## Ga4SeTe5 (Cm)
rVV10 results
average first-shell bond length around the Ga site: 2.860 Å

## Na6ZnGa2 (C2/m)
PBEsol results
average first-shell bond length around the Ga site: 2.428 Å